tetragonal Co1 Cu1 Ni1 [I4mm] | PBEsol | C12: 84.88 GPa | C13: 170.5 GPa | C33: 275.0 GPa | C44: 134.1 GPa | largest local spin magnetic moment μ_spin: 1.671 Bohr magnetons | Poisson's ratio (Hill): 0.301
tetragonal Co2 Ni1 Ta1 [P4/mmm] | PBEsol | C12: 174.4 GPa | C13: 203.4 GPa | C33: 381.8 GPa | C44: 177.8 GPa | largest local spin magnetic moment μ_spin: 0.395 Bohr magnetons | Poisson's ratio (Hill): 0.273
cubic Co1 Cr1 Fe1 Ge1 [F-43m] | PBEsol (remark: doubtful) | C12: 171.2 GPa | C44: 120.7 GPa | largest local spin magnetic moment μ_spin: 2.328 Bohr magnetons | Poisson's ratio (Hill): 0.316 | polycrystalline longitudinal sound velocity: 6.081 km/s | speed of sound (shear waves, polycrystal): 3.156 km/s
Mn2InGe [P4/mmm] | r2SCAN (remark: doubtful: it relaxed to a cell whose proportions differ from the given one's by over 8%) | C12: 31.03 GPa | C13: 30.99 GPa | C33: 105.2 GPa | C44: 3.08 GPa | largest local spin magnetic moment μ_spin: 3.895 Bohr magnetons | Poisson's ratio (Hill): 0.394
PdCoIn2 [Fm-3m] | PBEsol | C12: 130.2 GPa | C44: 66.75 GPa | largest local spin magnetic moment μ_spin: 0.828 Bohr magnetons | Poisson's ratio (Hill): 0.391
tetragonal ordered MnIn0.5Ga0.5 [P4/mmm] | PBEsol | C12: 66.24 GPa | C13: 94.93 GPa | C33: 150.5 GPa | C44: 77.25 GPa | largest local spin magnetic moment μ_spin: 2.583 Bohr magnetons | Poisson's ratio (Hill): 0.285
tetragonal Co1 Cu1 In2 [P4/mmm] | PBEsol (remark: not the ground state) | C12: 101.4 GPa | C13: 109.5 GPa | C33: 142.2 GPa | C44: 63.38 GPa | largest local spin magnetic moment μ_spin: 0.702 Bohr magnetons | Poisson's ratio (Hill): 0.350
cubic Co2 Nb1 Ti1 [Fm-3m] | PBEsol | C12: 174.4 GPa | C44: 56.04 GPa | largest local spin magnetic moment μ_spin: 1.117 Bohr magnetons | Poisson's ratio (Hill): 0.401 | polycrystalline longitudinal sound velocity: 5.533 km/s | speed of sound (shear waves, polycrystal): 2.246 km/s
rhombohedral Co1 Cu1 Ni2 [R-3m] | PBEsol | C12: 149.9 GPa | C13: 118.8 GPa | C33: 398.0 GPa | C44: 80.30 GPa | largest local spin magnetic moment μ_spin: 1.680 Bohr magnetons | Poisson's ratio (Hill): 0.303
MgZnSe2 [R-3m] | WC | C12: 48.38 GPa | C13: 38.68 GPa | C33: 129.3 GPa
HfTiMnRu [P4mm] | PBEsol | C12: 114.6 GPa | C13: 113.9 GPa | C33: 372.9 GPa | C44: 65.82 GPa | largest local spin magnetic moment μ_spin: 0.669 Bohr magnetons | Poisson's ratio (Hill): 0.308
hexagonal Bi1 Te2 Ti1 [P-6m2] | PBEsol | C12: 30.50 GPa | C13: 22.38 GPa | C33: 177.7 GPa | C44: 4.48 GPa | largest local spin magnetic moment μ_spin: 0.134 Bohr magnetons | Poisson's ratio (Hill): 0.352
L12 Co3Pt | PBEsol | C12: 192.7 GPa | C44: 164.7 GPa | largest local spin magnetic moment μ_spin: 1.770 Bohr magnetons | Poisson's ratio (Hill): 0.293 | polycrystalline longitudinal sound velocity: 5.429 km/s | speed of sound (shear waves, polycrystal): 2.938 km/s
Co2AlSi [Fm-3m] | LDA | C12: 192.0 GPa | C44: 140.7 GPa | largest local spin magnetic moment μ_spin: 0.458 Bohr magnetons | Poisson's ratio (Hill): 0.309 | polycrystalline longitudinal sound velocity: 7.373 km/s | speed of sound (shear waves, polycrystal): 3.874 km/s
cubic Bi1 Mn1 Ru2 [Fm-3m] | PBEsol | C12: 156.7 GPa | C44: 94.31 GPa | largest local spin magnetic moment μ_spin: 3.571 Bohr magnetons | Poisson's ratio (Hill): 0.323 | polycrystalline longitudinal sound velocity: 4.919 km/s | speed of sound (shear waves, polycrystal): 2.513 km/s
rhombohedral Cr1 N1 Zr2 [R-3m] | PBEsol | C12: 79.09 GPa | C13: 63.48 GPa | C33: 205.5 GPa | C44: 36.18 GPa | largest local spin magnetic moment μ_spin: 1.792 Bohr magnetons | Poisson's ratio (Hill): 0.300